Calculated properties

When LuFe6Ge3Si3 (space group P-6m2) is calculated with PBE, the calculated E_gap is 0.00 eV. When RhCo6 (space group #63) is calculated with PBEsol, the mass density is 9.313 g/cm3, the average nearest-neighbor distance ⟨d_NN⟩ is 2.305 Å, the cell length a is 7.238 Å, the lattice constant b is 5.653 Å, the c is 7.956 Å and the mean distance between the rhodium site and the 10 closest atoms is 2.445 Å. We ran PBE on Mo3Fe3Ge2 (space group Pmmm) (-3% uniaxial strain along [100]) and found that its maximum distance from Mo to its first-shell neighbors is 2.958 Å and its average transverse strain is 1.286 %. When ordered W0.5Mo0.5S1.5Se0.5 (space group #156) (biaxially strained by -0.8% in the (0001) plane) is calculated with PET-OMAD-S+D3(BJ) (machine-learned potential), the strain energy E_s is 1.962 meV/atom and the avg. in-plane stress (+ = tension) is -2.396 GPa.